A (111)-oriented surface of K2PtCl6-type Rb₂TiCl₆ (22.8 Å film) was studied in DFT-PBEsol, where its E_vac − E_CBM equals 4.47 eV. A two-dimensional crystal of ZrTiSeS₅ in No. 6 (1 layer) was studied in DFT-HSE06 (remark: doubtful), where its E_vac − E_CBM equals 4.82 eV. Within PBE+D3, a (010)-oriented surface of Ge₂N₂O in No. 36 (11.6 Å film) is found to have an E_vac − E_CBM of 4.74 eV. Within DFT-PBEsol, a (11-20)-oriented surface of InGaMgO₄ in No. 160 (8.4 Å film) is found to have an E_vac − E_CBM of 4.20 eV. Experimentally, TiO2 (phase not stated) has an electron affinity of 4 eV. The (010) surface of brookite TiO2 in Pbca (4.6 Å film) was studied in DFT-HSE06, where its E_vac − E_CBM equals 4.12 eV. Within DFT-r2SCAN, the (010) surface of SrSO3 in P21/m (10.5 Å film) is found to have an E_vac − E_CBM of 1.50 eV. A (100)-oriented surface of ordered Hf₀.₅Zr₀.₅O₂ in No. 59 (7.1 Å film) was studied in DFT-PBE, where its E_vac − E_CBM equals 2.29 eV. Within HSE06@PBE, a (11-20)-oriented surface of CuPt-ordered GaP₀.₅As₀.₅ (5.9 Å film) is found to have an E_vac − E_CBM of 4.69 eV. A (010)-oriented slab of Ga₂AlAsSb₂ (about 9 Å thick ({100} on the underlying tetragonal axes)) was studied in TPSS, where its E_vac − E_CBM equals 3.90 eV. Within r2SCAN+D3(BJ), a sheet of NbMoReS6 in Cm (1 layer) is found to have an E_vac − E_CBM of 4.61 eV. In experiments on ZnO (P63mc), the electron affinity is 4.5 eV. The (100) surface of ZnO in P42/mnm (8.3 Å film) was studied in DFT-PBEsol, where its E_vac − E_CBM equals 4.57 eV. A (001)-oriented surface of YNbO₄ in No. 13 (5.3 Å film) was studied in DFT-PBEsol, where its E_vac − E_CBM equals 3.17 eV. A two-dimensional crystal of ordered W₀.₅Mo₀.₅Se₂ in No. 51 (1 layer) was studied in HSE06@PBE, where its E_vac − E_CBM equals 3.37 eV. Within revPBE+D3(BJ), a (010)-oriented surface of Li₂GaAlO₄ in No. 12 (7.1 Å film) is found to have an E_vac − E_CBM of 3.14 eV. Within HSE06@PBE, the (010) surface of Li2HfO3 in C2/c (13.4 Å film) is found to have an E_vac − E_CBM of 1.86 eV. Within DFT-PBEsol, the (11-20) surface of In2NP in P3m1 (5.7 Å film) is found to have an E_vac − E_CBM of 4.63 eV. A (11-20)-oriented surface of ordered GaP₀.₅Sb₀.₅ in No. 156 (8.1 Å film) was studied in DFT (LDA), where its E_vac − E_CBM equals 4.07 eV. In experiments on Si3N4 (amorphous), the electron affinity is 2 eV. A (0001)-oriented surface of β-Si₃N₄ (4.4 Å film) was studied in DFT (LDA), where its E_vac − E_CBM equals 4.80 eV. A (10-10)-oriented surface of Ga₃Al₃As₂PSb₃ in No. 157 (6.3 Å film) was studied in HSE06@PBE, where its E_vac − E_CBM equals 4.42 eV. A (110)-oriented slab of MgSiN₂ (about 10 Å thick (on the ordered crystal's own axes), with Hg for the outermost Mg) was studied in DFT (LDA), where its E_vac − E_CBM equals 3.26 eV. Within DFT (LDA), a sheet of GeAsSe in Pnna (2 layers) is found to have an E_vac − E_CBM of 4.24 eV. As measured, Ta2O5 (phase not stated) has an electron affinity of 3.3 eV. A (010)-oriented surface of Ta₂O₅ in No. 65 (6.6 Å film) was studied in DFT-PBE, where its E_vac − E_CBM equals 3.70 eV. A (11-20)-oriented slab of CdGeN₂ (about 8 Å thick (on the ordered crystal's own axes), with Pb for the outermost Cd) was studied in HSEsol, where its E_vac − E_CBM equals 3.97 eV. A (10-11)-oriented surface of Y₂TeO₆ in No. 148 (14.7 Å film) was studied in DFT-PBE, where its E_vac − E_CBM equals 3.12 eV.